Simulation summary

Within HSEsol, a N dopant on an O site (N_O) in Sc3PdO in No. 63 (1-in-6 replacement) is found to have a density of states within about 0.4 eV of the Fermi energy of 0.551 states/eV per atom.
La substituting for Mo in WC-type MoN in P-6m2 (5.56% La) was studied in r²SCAN+rVV10+SOC, where its density of states within about 0.4 eV of the Fermi energy equals 0.484 states/eV per atom.
A Cd dopant on an Au site (Cd_Au) in MnPd9Au2 in No. 123 (1-in-8 replacement) was studied in GGA-PBEsol, where its density of states within about 0.4 eV of the Fermi energy equals 1.083 states/eV per atom, its spin polarization near the Fermi level equals 5.16 %, its net magnetic moment of the simulation cell (spin only) equals 20.61 μ_B and its largest local spin magnetic moment μ_spin equals 3.933 μ_B.
RuIr3 in No. 194 was studied in r2SCAN meta-GGA, where its density of states within about 0.4 eV of the Fermi energy equals 1.070 states/eV per atom.
Within HSEsol, Sc2IrO6 in P42/mnm (remark: doubtful: the run may have ended in a false, metastable or unconverged electronic or spin state) is found to have a density of states within about 0.4 eV of the Fermi energy of 0.267 states/eV per atom.
Within r2SCAN meta-GGA, a Ni dopant on an Ir site (Ni_Ir) in D019 MoIr3 (1-in-18 replacement) is found to have a density of states within about 0.4 eV of the Fermi energy of 0.644 states/eV per atom.
Within r2SCAN meta-GGA, Hf20MoGe11 in No. 38 is found to have a density of states within about 0.4 eV of the Fermi energy of 0.532 states/eV per atom.
Within WC, CoNiB2 in No. 38 is found to have a density of states within about 0.4 eV of the Fermi energy of 0.479 states/eV per atom.
ordered W0.5Mo0.5Ru3 in No. 164 was studied in r²SCAN+SOC, where its density of states within about 0.4 eV of the Fermi energy equals 0.953 states/eV per atom.
Within r2SCAN meta-GGA, a neutral Ni antisite on the Ir site (Ni_Ir) (8-fold site) in Ir2RhNiAl4 in No. 99 (periodic cell with 32 atoms) is found to have a density of states within about 0.4 eV of the Fermi energy of 0.336 states/eV per atom.
Within MS1, LaAu4ZnAl2 in No. 166 is found to have a density of states within about 0.4 eV of the Fermi energy of 0.383 states/eV per atom.
A Li dopant on a Mg site (Li_Mg) (4-fold site) in Mg6YAg4 in No. 187 (1-in-18 replacement) was studied in r2SCAN meta-GGA, where its density of states within about 0.4 eV of the Fermi energy equals 0.401 states/eV per atom.
Within BEEF-vdW, MnCu3In4 in No. 139 is found to have a density of states within about 0.4 eV of the Fermi energy of 0.379 states/eV per atom, a spin polarization near the Fermi level of 4.47 % and a largest local spin magnetic moment μ_spin of 3.247 μ_B.
InBi in No. 129 was studied in PBEsol+D3(BJ), where its density of states within about 0.4 eV of the Fermi energy equals 0.353 states/eV per atom.
A neutral Rh antisite on the In site (Rh_In) in SrRhZnIn in No. 160 (periodic cell with 32 atoms) was studied in r²SCAN+SOC (remark: doubtful: the average over energy may be far from the value at the Fermi level itself, and can even change the other way), where its density of states within about 0.4 eV of the Fermi energy equals 0.560 states/eV per atom.
Ni2GaS3 in No. 9 was studied in HSE06 hybrid DFT, where its density of states within about 0.4 eV of the Fermi energy equals 0.516 states/eV per atom.
Within GGA-PBEsol, a Pt dopant on a Cu site (Pt_Cu) in Sc2CuSi3 in No. 69 (1-in-6 replacement) is found to have a density of states within about 0.4 eV of the Fermi energy of 0.372 states/eV per atom.
Within r²SCAN+rVV10, W substituting for Co in Co in Fm-3m (1 in 27) is found to have a density of states within about 0.4 eV of the Fermi energy of 0.783 states/eV per atom, a spin polarization near the Fermi level of -59.63 % and a largest local spin magnetic moment μ_spin of 1.963 μ_B.
Si4CGe3 in P3m1 was studied in optPBE-vdW, where its density of states within about 0.4 eV of the Fermi energy equals 0.114 states/eV per atom.
Sc5S6 in C2/m was studied in GAM, where its density of states within about 0.4 eV of the Fermi energy equals 0.446 states/eV per atom.
Within r2SCAN meta-GGA, a neutral interstitial H atom (H_i) in Fe8Al in No. 139 (periodic cell with 27 atoms) is found to have a density of states within about 0.4 eV of the Fermi energy of 0.657 states/eV per atom, a spin polarization near the Fermi level of -47.45 %, a net magnetic moment of the simulation cell (spin only) of 60.91 μ_B and a largest local spin magnetic moment μ_spin of 2.766 μ_B.
Within HSE06 hybrid DFT, a neutral Mg monovacancy (V_Mg) (next to 2 La, 10 Mg and 2 Sc) in Mg6LaSc in No. 123 (periodic cell with 32 atoms) is found to have a density of states within about 0.4 eV of the Fermi energy of 0.495 states/eV per atom.
Ta5MoIr6 in No. 8 (near pair) was studied in HSE12+SOC, where its density of states within about 0.4 eV of the Fermi energy equals 0.515 states/eV per atom.
A Zn dopant on an As site (Zn_As) in ThCr2Si2-type BaRu2As2 (with 25% zinc) was studied in MS2, where its density of states within about 0.4 eV of the Fermi energy equals 0.535 states/eV per atom.